Q: What does r2SCAN0 give for monoclinic Ca$_4$GdO(BO$_3$)$_3$ (space group Cm) (remark: in its own antiferromagnetic order)?
A: The net magnetic moment is 0.0 μB per atom.